DFT results

LAK on r2SCAN geometries run on melt-quenched amorphous InGaZnO4 (quench rate 3 K/ps), O atom (bonded to 1 In and 3 Zn; 2.98 Å from the defect) at an O vacancy (charge 0; the missing O was bonded to 1 In, 1 Ga and 1 Zn; nearest metals In at 1.7 Å, Zn at 2.0 Å, Ga at 2.1 Å, Zn at 2.8 Å and Ga at 3.1 Å) (remark: such values missed their lab check; a learned potential made the glass; it may ionize in a larger cell) finished: quadrupole coupling C_Q of ¹⁷O = -3.38 MHz